Computed values

| Formula | System | Functional | Remark | Lowest-energy charge state over the entire Al0.25Ga0.75N bandgap [e] |
|---|---|---|---|---|
| Si on Ga's site near the interface of Si3N4 on the polar faces of Al0.25Ga0.75N | 5.8 Å into the Al0.25Ga0.75N from interface 1, the metal face, (0001), of Al0.25Ga0.75N against Si3N4, at a site bonded to 4 N | HISS | one site in one model; shallow levels aren't counted | 1 |